Calculated properties

| Compound | Case | Functional | Remark | Result |
|---|---|---|---|---|
| aqueous etch step in which water, assisted by H$_{3}$PO$_{4}$, cleaves the Si-Si bond of the Si cluster model SiH(OH)$_{2}$-SiH$_{3}$ | extra explicit waters: 3, etchant: 1 M, mechanism: associative, path: alternative to the lowest found | ωB97M-V/SMD//B3LYP-D4 | this method missed its lab check | Gibbs energy barrier at 25 °C (largest rise from the reactants or any minimum reached first) 105.3 kJ/mol |
| the aqueous cleavage of the W-O bond of WO2(OH)-OWO2OH (a cluster model of WO3) by water | 4 further explicit waters, in pure water, hydrolysis | LC-ωPBE-D3(BJ)/SMD//B3LYP-D4 | this method missed its lab check; the metal has fewer neighbors than in many solids, so may react far more easily than its film; the metal may hold too few waters; ωB97M-V's barriers on metals are below measured ones; forms with a further bridge, which can be much lower, were left out | Gibbs energy barrier at 25 °C (largest rise from the reactants or any minimum reached first) 43.6 kJ/mol; log10 of the Eyring rate per bond in s⁻¹ (25 °C, in pure water) 5.2 |
| the aqueous cleavage of the Si-O bond of Si(OSiH3)2(CH3)-OSiH3 (a cluster model of a low-k organosilicate) by H3PO4 with H3O⁺ | 3 further explicit waters, etchant at 1 mol/L, its parts already together, direct path with no adduct | ωB97M-V/C-PCM//B3LYP-D4 | this method missed its lab check | Gibbs energy barrier at 25 °C (largest rise from the reactants or any minimum reached first) 90.4 kJ/mol; log10 of the Eyring rate per bond in s⁻¹ (25 °C, 1 mol/L of preassociated etchant) -3.0 |
| the aqueous cleavage of the Si-O bond of Si(OH)F2-OSi(OH)3 (a cluster model of SiO2) by H2F3⁻ | 3 further explicit waters, etchant at 1 mol/L, an alternative to the lowest path found, associative path | ωB97M-V/C-PCM//B3LYP-D4 | this method missed its lab check | Gibbs energy barrier at 25 °C (largest rise from the reactants or any minimum reached first) 32.1 kJ/mol |